Calculated properties

With LAK on r2SCAN geometries, we obtain for an In atom (bonded to 5 O; 3.65 Å from the defect) at interstitial H (charge -1; as H on metal; nearest metals Zn at 1.7 Å, Zn at 1.9 Å, Zn at 2.1 Å, Ga at 2.7 Å and Zn at 2.7 Å) in InGaZnO4 (amorphous, low density, 5.53 g/cm³) (remark: such values missed their lab check, which had only other elements; a learned potential made the glass; usually not the lowest form at this charge; the sign means little, as η is near 1) a C_Q(¹¹⁵In) of 222 MHz.